[DFT (PBEsol)] Ga3Al2As5 (I-4m2), (001)-plane biaxial strain: -2%: strain energy = 6.823 meV per atom, ⟨σ∥⟩ (tension positive) = -2.404 GPa